DFT results

r²SCAN run on CuNbSiH (P4/nmm, No. 129) finished: rigidity modulus = 67 GPa, Young's modulus (Y) = 178 GPa
r²SCAN run on chromium antimony triselenide (Pnma, No. 62) finished: maximum spin polarization of the current over all directions = 0.0 %, largest altermagnetic splitting between spin-up and spin-down bands = 0.00 eV, average altermagnetic spin splitting = 0.000 eV, energy of the lowest non-altermagnetic order relative to the lowest altermagnetic order = -3.7 meV per magnetic atom
r²SCAN+U run on Na2FeInO4 (P2/m) finished: D_calc = 5.06 g/cm^3, formation energy ΔEcp relative to the most competing phases = 26 meV atom⁻¹
r²SCAN run on lanthanum sulfide chloride (P21/c, No. 14) finished: rigidity modulus = 19 GPa, Young's modulus (Y) = 50 GPa
r²SCAN run on Tl2PtS3 (P21/m) finished: D_calc = 8.20 g/cm^3, formation energy ΔEcp relative to the most competing phases = 37 meV atom⁻¹, E_coh per atom = 3.53 eV per atom
GGA-PBE run on RhSbTe3 (Pnma, No. 62) finished: D_calc = 7.08 g/cm^3, formation energy ΔEcp relative to the most competing phases = 50 meV atom⁻¹, E_coh per atom = 3.39 eV per atom
r²SCAN+rVV10 run on AcGeN (C2/m, No. 12) finished: D_calc = 8.08 g/cm^3, formation energy ΔEcp relative to the most competing phases = 108 meV atom⁻¹, E_coh per atom = 5.13 eV per atom
r²SCAN+U+rVV10 run on Ca2CoO2Br2 (I4/mmm) finished: calculated minimum direct energy gap = 2.89 eV
r²SCAN run on CuMnThGe2 (I-4m2, No. 119) finished: net magnetization = 0.71 μB per atom
r²SCAN+rVV10 run on RhMn2Se4 (Imma, No. 74) finished: maximum atomic magnetic moment μ_max = 4.10 μ_B, saturation magnetization = 0.00 T, spin polarization ratio at the Fermi energy (absolute value) = 0.0 %, FM stabilisation energy against the most favourable competing order = -25 meV per magnetic atom
r²SCAN run on AlNi2Lu (F-43m, No. 216) finished: volume = 15.0 Å^3/atom
r²SCAN run on Hg4OF6 (P63mc) finished: D_calc = 9.81 g/cm^3, formation energy ΔEcp relative to the most competing phases = -1 meV atom⁻¹, E_coh per atom = 2.31 eV per atom